First-principles data

Formula, Space group, Case, Functional, Calculated bandgap energy [eV], lab value
BaMgPF, P4/nmm, on the lattice of BaMgAsF, vdW-DF-C09, 1.84, -
In3AlAsP3, #25, -, DFT (PBEsol), 0.86, -
CsKNa2S2, #99, -, HSE06 hybrid DFT, 3.30, -
Mg4SnGe, #123, -, HSE06 hybrid DFT, 0.28, -
Pb5S3Se2, R-3m, -1.5% uniaxial strain along [0001], optB88-vdW, 0.42, -
MoAs2, #12, -0.8% biaxial strain in the (001) plane, HSE06 hybrid DFT, 0.00, "unstrained MoAs2 (C2/m): band gap 0 eV (a metal, no gap)"
ZnZrNi2, #123, -, WC, 0.00, -
YInTe2, #38, -, HSEsol, 0.16, -